Calculated properties

formula  system  method  remark  momentum-transfer cross section (at 100 eV) [Å²]  momentum-transfer cross section (at 300 eV) [Å²]  momentum-transfer cross section (at 1000 eV) [Å²]  momentum-transfer cross section (at 3000 eV) [Å²]
an isolated pair of neutral Ga and Lu atoms  lowest electronic state found, classical scattering by the repulsive part of the potential, by centre-of-mass energy  scalar-relativistic r2SCAN  not checked against measurements  4.45  2.82  1.61  0.906